Q: What does r2SCAN+rVV10 give for the reaction Ti-O + H2 → Ti-H + H-O of one molecule with one Ti-O bond in SrTiO₃ in non-crystalline form (at one 1.79 Å bond picked for a low transition state, with the attacked Ti bonded to 5 O, and the leaving O to 1 Ti and 3 Sr at angles of 108°, 119° and 131° to the bond, in the product) (remark: a learned potential made the glass; other bonds change too; reducing the cations instead may be far more favourable; the attacked bond doesn't fully break)?
A: The distance from the attacked Ti to the leaving O is 2.15 Å, the distance from the attacked Ti to the molecule's attacking H is 1.81 Å, the distance from the molecule's attacking H to the transferred H is 2.16 Å and the distance from the leaving O to the transferred H is 0.99 Å.